| Compound | Space group | Method | Remark | Formation energy [eV/atom] |
|---|---|---|---|---|
| Sn3Si3Ge8 | Cm | TM | doubtful: it includes the strain energy of another functional's geometry | 0.05 |